DFT results

Task: estimate the r²SCAN result for GaAlIn4As2Sb4 (C222).
Answer: density ρ 6.701 g/cc, mean nearest-neighbour distance 2.807 Å, lattice parameter a 7.831 Å, cell parameter along the b axis 23.75 Å, cell parameter along the c axis 3.178 Å and Al–neighbour distance averaged over the 6 closest atoms 2.925 Å

Q: What does PBEsol give for FeRu2Co5Ni2 (Cm)?
A: The density ρ is 10.13 g/cc, the mean nearest-neighbour distance is 2.455 Å, the lattice parameter a is 15.27 Å, the cell parameter along the b axis is 2.521 Å, the cell parameter along the c axis is 5.922 Å and the conventional unit cell angle β is 105.5 degrees.

Task: estimate the r²SCAN result for PtLaMg2 (Cmcm).
Answer: density ρ 6.770 g/cc, mean nearest-neighbour distance 2.840 Å, lattice parameter a 4.318 Å, cell parameter along the b axis 10.46 Å, cell parameter along the c axis 8.308 Å and Pt–neighbour distance averaged over the 9 closest atoms 2.891 Å

Q: What does r²SCAN give for Zr4AsS5 (C2/m)?
A: The density ρ is 4.590 g/cc, the mean nearest-neighbour distance is 2.567 Å, the lattice parameter a is 16.04 Å, the cell parameter along the b axis is 3.712 Å, the cell parameter along the c axis is 7.464 Å and the conventional unit cell angle β is 102.3 degrees.

Task: estimate the PBEsol result for PdNi4CoFe4Mn2 (Pmm2).
Answer: density ρ 9.104 g/cc, mean nearest-neighbour distance 2.437 Å, lattice parameter a 2.516 Å, cell parameter along the b axis 3.508 Å, cell parameter along the c axis 15.16 Å and Ni–neighbour distance averaged over the 12 closest atoms 2.495 Å

Task: estimate the r²SCAN result for PbSn2Ge2STe4 (P1).
Answer: density ρ 6.068 g/cc, mean nearest-neighbour distance 2.773 Å, lattice parameter a 4.523 Å, cell parameter along the b axis 6.389 Å, cell parameter along the c axis 11.32 Å and average nearest-neighbor distance for germanium atoms 2.403 Å

Task: estimate the rev-vdW-DF2 result for Ga2In6TeSe5S2 (Cm).
Answer: density ρ 5.133 g/cc, mean nearest-neighbour distance 2.611 Å, lattice parameter a 33.35 Å, cell parameter along the b axis 3.991 Å, cell parameter along the c axis 6.894 Å and conventional unit cell angle β 94.06 degrees

Q: What does HSE06 give for Ga5Al3N4P4 (P1)?
A: The density ρ is 4.180 g/cc, the mean nearest-neighbour distance is 2.039 Å, the lattice parameter a is 6.030 Å, the cell parameter along the b axis is 6.996 Å, the cell parameter along the c axis is 7.023 Å and the average nearest-neighbor distance for gallium atoms is 1.996 Å.

Task: estimate the r2SCAN+D3(BJ) result for Nb3Te2Se4 (P1).
Answer: density ρ 6.569 g/cc, mean nearest-neighbour distance 2.639 Å, lattice parameter a 6.096 Å, cell parameter along the b axis 6.106 Å, cell parameter along the c axis 6.912 Å and Se–neighbour distance averaged over the 3 closest atoms 2.598 Å

Task: estimate the HSE06+D3 result for AlSiS3 (P-31m).
Answer: density ρ 2.534 g/cc, mean nearest-neighbour distance 2.194 Å, lattice parameter a 5.903 Å, cell parameter along the c axis 6.568 Å and Al–neighbour distance averaged over the 6 closest atoms 2.453 Å

Task: estimate the r²SCAN result for AuMnAg14 (P-1).
Answer: density ρ 10.63 g/cc, mean nearest-neighbour distance 2.877 Å, lattice parameter a 5.026 Å, cell parameter along the b axis 5.771 Å, cell parameter along the c axis 10.47 Å and Au–neighbour distance averaged over the 12 closest atoms 2.896 Å

Q: What does r²SCAN give for SnAg6Sb (P-6m2)?
A: The density ρ is 9.622 g/cc, the Sn–neighbour distance averaged over the 12 closest atoms is 3.013 Å and the Sb–neighbour distance averaged over the 12 closest atoms is 3.024 Å.

Task: estimate the r²SCAN result for Cd3BPO7 (Cm).
Answer: density ρ 5.154 g/cc, mean nearest-neighbour distance 1.665 Å, lattice parameter a 10.36 Å, cell parameter along the b axis 13.60 Å, cell parameter along the c axis 5.181 Å and conventional unit cell angle β 119.9 degrees

Task: estimate the r²SCAN result for Zn3MgCd4S2Te6 (Cm).
Answer: density ρ 5.209 g/cc, mean nearest-neighbour distance 2.637 Å, lattice parameter a 29.88 Å, cell parameter along the b axis 4.371 Å, cell parameter along the c axis 7.566 Å and conventional unit cell angle β 104.6 degrees

Q: What does PBEsol give for Co8Ti3LiSi4 (Pm-3m)?
A: The density ρ is 6.873 g/cc, the mean nearest-neighbour distance is 2.428 Å, the lattice parameter a is 5.619 Å, the Ti–neighbour distance averaged over the 8 closest atoms is 2.430 Å and the Li–neighbour distance averaged over the 8 closest atoms is 2.443 Å.

Q: What does HSE06+D3 give for AgS2TaO7 (Cmcm)?
A: The density ρ is 4.932 g/cc, the mean nearest-neighbour distance is 1.678 Å, the lattice parameter a is 11.06 Å, the cell parameter along the b axis is 7.929 Å, the cell parameter along the c axis is 7.140 Å and the S–neighbour distance averaged over the 3 closest atoms is 1.533 Å.